Computed values

NbCrMo (space group Imma)
functional: r²SCAN
mean distance from Mo to its 6 nearest neighbours: 2.554 Å

Mo2ReS5Te (space group Cm)
functional: r²SCAN+D3(BJ)
mean distance from Mo to its 6 nearest neighbours: 2.438 Å

Mo2WH3 (space group Cmcm)
functional: r²SCAN
mean distance from Mo to its 6 nearest neighbours: 2.059 Å